First-principles data

According to transition-state theory on r2SCAN+rVV10, the reaction BuSH → SBu* + H* (by S-H scission, opening one of the surface's Si-O bonds; BuSH = butanethiol) on a-SiO2 with an OH site density of 4.1 sites/nm² (cell footprint 1.45 nm², gas pressure set to 10 Pa) (remark: this method missed its lab check on sticking probabilities; a lower path may exist; one patch of a glass that a learned potential made; the product can fall back, so it assumes a further step that takes 1 s; the slab has a lower form; with estimated vibrations) has a base-10 logarithm of the per-site net rate in s⁻¹ at 150 °C, assuming no competing reactions of -11.5, a base-10 logarithm of the per-site net rate in s⁻¹ at 250 °C, assuming no competing reactions of -12.1, a base-10 logarithm of the per-site net rate in s⁻¹ at 350 °C, assuming no competing reactions of -12.5 and a base-10 logarithm of the per-site net rate in s⁻¹ at 450 °C, assuming no competing reactions of -12.7.
According to transition-state theory on optB88-vdW//r2SCAN+rVV10, the reaction Hf(NO3)4 → HfN4O12* (with its ring open) on bare Co(0001) slab (cell footprint 0.84 nm², gas pressure set to 10 Pa) (remark: r2SCAN+rVV10 missed its lab check on sticking probabilities; a lower path may exist; a lower, reacted state exists) has a base-10 logarithm of the per-site net rate in s⁻¹ at 150 °C, assuming no competing reactions of 4.1, a base-10 logarithm of the per-site net rate in s⁻¹ at 250 °C, assuming no competing reactions of 4.0, a base-10 logarithm of the per-site net rate in s⁻¹ at 350 °C, assuming no competing reactions of 4.0 and a base-10 logarithm of the per-site net rate in s⁻¹ at 450 °C, assuming no competing reactions of 4.0.
According to transition-state theory on optB88-vdW//r2SCAN+rVV10, the reaction HfCl4 → HfCl3* + Cl* at a full inhibitor layer of acetic acid (bound by AcOH → C2H3O* + O* + ½ H2; 3.9 per nm²) on bare Mo(110) (1.54 nm² cell, gas at 10 Pa) (remark: not checked against measurements; an upper limit; with estimated vibrations) has a base-10 logarithm of the per-site net rate in s⁻¹ at 150 °C, assuming no competing reactions of 4.2, a base-10 logarithm of the per-site net rate in s⁻¹ at 250 °C, assuming no competing reactions of 4.1 and a base-10 logarithm of the per-site net rate in s⁻¹ at 350 °C, assuming no competing reactions of 3.7.
According to transition-state theory on ωB97M-V//r2SCAN+rVV10, the reaction Si-H* + HfCpCl3 → Si-Cl* + HfH(C5H5)Cl2 (HfCpCl3 = trichloro(cyclopentadienyl)hafnium) on Si(100)-(2×1) with H-Si-Si-H surface dimers (one H per dimer atom) (cell footprint 1.18 nm², gas pressure set to 10 Pa) (remark: r2SCAN+rVV10 missed its lab check on sticking probabilities) has a base-10 logarithm of the per-site net rate in s⁻¹ at 150 °C, assuming no competing reactions of -10.0, a base-10 logarithm of the per-site net rate in s⁻¹ at 250 °C, assuming no competing reactions of -8.4, a base-10 logarithm of the per-site net rate in s⁻¹ at 350 °C, assuming no competing reactions of -7.4 and a base-10 logarithm of the per-site net rate in s⁻¹ at 450 °C, assuming no competing reactions of -6.5.
At the transition-state theory on optB88-vdW//r2SCAN+rVV10 level, the reaction Hf(NMe2)4 → Hf(NMe2)3* + NMe2* (Hf(NMe2)4 = tetrakis(dimethylamido)hafnium) at a full inhibitor layer of trimethoxy(propyl)silane (bound by Si(nPr)(OMe)3 → SiC5H13O2* + CH2O* + ½ H2; 2.0 per nm²) on bare W(110) (1.48 nm² cell, gas at 10 Pa) (remark: not checked against measurements; the inhibitors move aside, over an unknown barrier; the product can fall back, so it assumes a further step that takes 1 s; with estimated vibrations) shows a base-10 logarithm of the per-site net rate in s⁻¹ at 150 °C, assuming no competing reactions of -16.3, a base-10 logarithm of the per-site net rate in s⁻¹ at 250 °C, assuming no competing reactions of -16.9 and a base-10 logarithm of the per-site net rate in s⁻¹ at 350 °C, assuming no competing reactions of -17.3.
At the transition-state theory on r2SCAN+rVV10 level, the reaction aniline → C6H7N(H)* (in which the surface's O-H bond parts, with what it took from the surface in brackets) on OH-terminated a-WO3 (4.1 OH/nm²) as a model for tungsten native oxide (cell footprint 1.46 nm², gas pressure set to 10 Pa) (remark: this method missed its lab check on sticking probabilities; no saddle was found; one patch of a glass that a learned potential made; the product can fall back, so it assumes a further step that takes 1 s) shows a base-10 logarithm of the per-site net rate in s⁻¹ at 150 °C, assuming no competing reactions of 0.5, a base-10 logarithm of the per-site net rate in s⁻¹ at 250 °C, assuming no competing reactions of -2.2, a base-10 logarithm of the per-site net rate in s⁻¹ at 350 °C, assuming no competing reactions of -4.1 and a base-10 logarithm of the per-site net rate in s⁻¹ at 450 °C, assuming no competing reactions of -5.4.
At the transition-state theory on rev-vdW-DF2//r2SCAN+rVV10 level, the reaction [C2H3O2]* + Ru(dmpd)2 → dmpd* + [C2H3O2]Ru(dmpd) (Ru(dmpd)2 = bis(2,4-dimethylpentadienyl)ruthenium) at a full inhibitor layer of acetic acid (bound by AcOH + NH2* → C2H3O2* + NH3; 4.3 per nm²) on amorphous Si3N4 with surface densities of 4.3 NH2 and 4.3 NH per nm² (cell footprint 1.16 nm², gas pressure set to 10 Pa) (remark: not checked against measurements; from a constrained structure, not a true saddle; its edge-sharing tetrahedra may be unusually reactive; one patch of a glass that a learned potential made; the final products' energy is unknown; the slab has a lower form; with estimated vibrations) shows a base-10 logarithm of the per-site net rate in s⁻¹ at 150 °C, assuming no competing reactions of -61.3, a base-10 logarithm of the per-site net rate in s⁻¹ at 250 °C, assuming no competing reactions of -50.0 and a base-10 logarithm of the per-site net rate in s⁻¹ at 350 °C, assuming no competing reactions of -42.3.
According to transition-state theory on rev-vdW-DF2//r2SCAN+rVV10, the reaction BuSH → SBu* + H* (by S-H scission; BuSH = butanethiol) on a-TiO2 with an OH site density of 4.1 sites/nm² (cell footprint 1.46 nm², gas pressure set to 10 Pa) (remark: this method missed its lab check on sticking probabilities; one patch of a glass that a learned potential made; the product can fall back, so it assumes a further step that takes 1 s; the product is barely a minimum; with estimated vibrations) has a base-10 logarithm of the per-site net rate in s⁻¹ at 150 °C, assuming no competing reactions of -7.7, a base-10 logarithm of the per-site net rate in s⁻¹ at 250 °C, assuming no competing reactions of -9.0, a base-10 logarithm of the per-site net rate in s⁻¹ at 350 °C, assuming no competing reactions of -9.9 and a base-10 logarithm of the per-site net rate in s⁻¹ at 450 °C, assuming no competing reactions of -10.6.
At the transition-state theory on r2SCAN+rVV10 level, the reaction [C5H7O2]* + Hf(NEtMe)4 → NEtMe* + [C5H7O2]Hf(NEtMe)3* (Hf(NEtMe)4 = tetrakis(ethylmethylamido)hafnium) at a full inhibitor layer of acetylacetone (enol) (bound by Hacac → C5H7O2* + ½ H2; 2.7 per nm²), less one molecule per cell, on bare Cu(111) slab (cell footprint 1.48 nm², gas pressure set to 10 Pa) (remark: not checked against measurements; a product has no bond to the surface, and might desorb; from a constrained structure, not a true saddle; the product can fall back, so it assumes a further step that takes 1 s; with estimated vibrations) shows a base-10 logarithm of the per-site net rate in s⁻¹ at 150 °C, assuming no competing reactions of 4.1, a base-10 logarithm of the per-site net rate in s⁻¹ at 250 °C, assuming no competing reactions of 2.3 and a base-10 logarithm of the per-site net rate in s⁻¹ at 350 °C, assuming no competing reactions of -0.7.
At the transition-state theory on rev-vdW-DF2//r2SCAN+rVV10 level, the reaction [C2H3O2]* + MoO2Cl2 → Cl* + [C2H3O2]MoO2Cl* at a full inhibitor layer of acetic acid (bound by AcOH + OH* → C2H3O2* + H2O; 3.9 per nm²) on amorphous Ta2O5 with 4.7 OH per nm² (1.27 nm² cell, gas at 10 Pa) (remark: not checked against measurements; a lower path may exist; from a constrained structure, not a true saddle; in the adsorbed product the ligand only bridges to the surface; one patch of a glass that a learned potential made; the product can fall back, so it assumes a further step that takes 1 s; the reference layer relaxed to a lower form; the slab has a lower form; the top may be a constrained point on the way into the layer; with estimated vibrations) shows a base-10 logarithm of the per-site net rate in s⁻¹ at 250 °C, assuming no competing reactions of -10.0, a base-10 logarithm of the per-site net rate in s⁻¹ at 400 °C, assuming no competing reactions of -11.1 and a base-10 logarithm of the per-site net rate in s⁻¹ at 550 °C, assuming no competing reactions of -11.8.
At the transition-state theory on optB88-vdW//r2SCAN+rVV10 level, the reaction Ru(EtCp)(C7H8)* + H2 → RuH(C7H8)* + EtCpH on Cu2O(100) with 5.6 bridging OH per nm² (a model of copper's native oxide), carrying the product of Ru(EtCp)2 → C14H17Ru* + H* (by C-H scission, and then H2O leaves to the gas, taking the surface's OH with it) (cell footprint 1.43 nm², gas pressure set to 10 Pa) (remark: not checked against measurements; the precursor's own reaction is doubtful; the reference surface relaxed to a lower form; the surface rearranged as it relaxed) shows a base-10 logarithm of the per-site net rate in s⁻¹ at 150 °C, assuming no competing reactions of -21.8, a base-10 logarithm of the per-site net rate in s⁻¹ at 250 °C, assuming no competing reactions of -16.1, a base-10 logarithm of the per-site net rate in s⁻¹ at 350 °C, assuming no competing reactions of -12.2 and a base-10 logarithm of the per-site net rate in s⁻¹ at 450 °C, assuming no competing reactions of -9.6.
According to transition-state theory on r2SCAN+rVV10, the reaction AlEt3 → AlEt2* + Et* (AlEt3 = triethylaluminium) on bare Ru(0001) slab (cell footprint 1.01 nm², gas pressure set to 10 Pa) (remark: this method missed its lab check on sticking probabilities; an upper limit; no saddle was found; other bonds change too) has a base-10 logarithm of the per-site net rate in s⁻¹ at 150 °C, assuming no competing reactions of 4.4, a base-10 logarithm of the per-site net rate in s⁻¹ at 250 °C, assuming no competing reactions of 4.3, a base-10 logarithm of the per-site net rate in s⁻¹ at 350 °C, assuming no competing reactions of 4.3 and a base-10 logarithm of the per-site net rate in s⁻¹ at 450 °C, assuming no competing reactions of 4.3.
According to transition-state theory on HSE06-D3(BJ)//r2SCAN+rVV10, the reaction O-H* + Hf(OtBu)4 → O-Hf(OtBu)3* + tBuOH (Hf(OtBu)4 = tetrakis(tert-butoxo)hafnium) at a full inhibitor layer of acetylacetone (enol) (bound by Hacac + OH* → C5H7O2* + H2O; 3.3 per nm²), less one molecule per cell, on amorphous HfO2 with 6.7 OH per nm² (1.19 nm² cell, gas at 10 Pa) (remark: not checked against measurements; a surface atom is drawn up, over an unknown barrier; an unconfirmed saddle; crowded by its periodic images; one patch of a glass that a learned potential made; with estimated vibrations) has a base-10 logarithm of the per-site net rate in s⁻¹ at 150 °C, assuming no competing reactions of -20.8, a base-10 logarithm of the per-site net rate in s⁻¹ at 250 °C, assuming no competing reactions of -18.4 and a base-10 logarithm of the per-site net rate in s⁻¹ at 350 °C, assuming no competing reactions of -16.8.
According to transition-state theory on HSE06-D3(BJ)//r2SCAN+rVV10, the reaction OH* + BuSH → SBu* + H2O (BuSH = butanethiol) on hexagonal La2O3(0001) surface with a hydroxyl density of 10.0 OH/nm² (cell footprint 1.20 nm², gas pressure set to 10 Pa) (remark: r2SCAN+rVV10 missed its lab check on sticking probabilities; an upper limit; includes a rearrangement of the surface; no saddle was found; the slab has a lower form; the surface has many forms, and lower ones may exist) has a base-10 logarithm of the per-site net rate in s⁻¹ at 150 °C, assuming no competing reactions of 4.4, a base-10 logarithm of the per-site net rate in s⁻¹ at 250 °C, assuming no competing reactions of 4.4, a base-10 logarithm of the per-site net rate in s⁻¹ at 350 °C, assuming no competing reactions of 4.3 and a base-10 logarithm of the per-site net rate in s⁻¹ at 450 °C, assuming no competing reactions of 4.3.
According to transition-state theory on rev-vdW-DF2//r2SCAN+rVV10, the reaction [C4H4N]* + Ru(EtCp)2 → EtCp* + [C4H4N]Ru(EtCp)* (Ru(EtCp)2 = bis(ethylcyclopentadienyl)ruthenium) at a full inhibitor layer of pyrrole (bound by pyrrole → C4H4N* + ½ H2; 3.9 per nm²) on TiN(100) (clean surface) (cell footprint 1.78 nm², gas pressure set to 10 Pa) (remark: not checked against measurements; from a constrained structure, not a true saddle; the constraint may raise the top; the product can fall back, so it assumes a further step that takes 1 s; with estimated vibrations) has a base-10 logarithm of the per-site net rate in s⁻¹ at 150 °C, assuming no competing reactions of -34.1, a base-10 logarithm of the per-site net rate in s⁻¹ at 250 °C, assuming no competing reactions of -30.2 and a base-10 logarithm of the per-site net rate in s⁻¹ at 350 °C, assuming no competing reactions of -27.6.
According to transition-state theory on optB88-vdW//r2SCAN+rVV10, the reaction O-H* + HfCl4 → O-HfCl3* + HCl at a full inhibitor layer of butanethiol (bound by BuSH + OH* → C4H9S* + H2O; 3.0 per nm²) on hydroxylated monoclinic ZrO2(-111), with 4.5 bridging OH per nm² (1.33 nm² cell, gas at 10 Pa) (remark: not checked against measurements; from a constrained structure, not a true saddle; the products lie above the transition state; with estimated vibrations) has a base-10 logarithm of the per-site net rate in s⁻¹ at 150 °C, assuming no competing reactions of -0.6, a base-10 logarithm of the per-site net rate in s⁻¹ at 250 °C, assuming no competing reactions of 2.0 and a base-10 logarithm of the per-site net rate in s⁻¹ at 350 °C, assuming no competing reactions of 3.6.